DFT results

| compound | system | method | remark | quadrupole coupling C_Q of ¹⁷O [MHz] | field-gradient asymmetry η |
|---|---|---|---|---|---|
| amorphous InGaZnO4 of low density (5.24 g/cm³) | O atom (bonded to 3 In and 1 Ga; 3.31 Å from the defect) at interstitial H (charge +1; as a hydroxyl; nearest metals In at 2.4 Å, In at 2.6 Å, Ga at 2.9 Å, Ga at 3.0 Å and Zn at 3.2 Å) | r2SCAN meta-GGA | such values missed their lab check; a learned potential made the glass; the sign means little, as η is near 1 | 2.71 | 0.92 |